ωB97X-D3(BJ) predicts that SnH(CH₃)₃ + H₂ → SnH₂(CH₃)₂ + CH₄ (gas-phase protonolysis) has a r_Sn–H (new bond in product 1) of 1.71 Å, a Mayer bond index for the Sn-H bond formed in the first product of 0.94, a Sn Hirshfeld charge (first product) of 0.43 e, a d(H–C) of the new bond in the second product of 1.10 Å and a MBO of the newly formed H–C bond in product 2 of 1.00.